Q: What does DFT-r2SCAN give for BaLa<sub>2</sub>O<sub>4</sub> (Cmcm)?
A: The hole effective mass along c is 0.75 mₑ, the m*<sub>h</sub>,b is 11 mₑ and the hole mass along the a-axis is 12 mₑ.

Q: What does DFT-r2SCAN give for YPuS<sub>3</sub> (Pnma)?
A: The hole effective mass along c is 1.4 mₑ, the m*<sub>h</sub>,b is 3.6 mₑ and the hole mass along the a-axis is 6.6 mₑ.